Task: estimate the DFT-r2SCAN result for Sn₂AgPtBa (P4/nmm, #129).
Answer: CIELAB lightness L* 80, a* (CIELAB colour) -3, b* 15 and C*ab 16

Q: What does DFT-r2SCAN give for RuLaPO (P4/nmm, #129)?
A: The elastic stiffness C11 is 229 GPa, the elastic stiffness C12 is 96.6 GPa, the elastic stiffness C13 is 74.2 GPa, the elastic stiffness C33 is 131 GPa, the elastic stiffness C44 is 35.3 GPa and the elastic stiffness C66 is 110 GPa.